DFT results

| crystal | system | method | remark | segregation energy from substitutional solution in the TiSi2 bulk (negative when the solute is bound) [eV] |
|---|---|---|---|---|
| substitutional Sb on Si sites at the (101) twin boundary of C54-TiSi2 | substituting for Si 2.1 Å from the boundary plane, one solute atom per 0.80 nm², with a the shortest axis and c the longest | r2SCAN | not checked against measurements | 0.31 |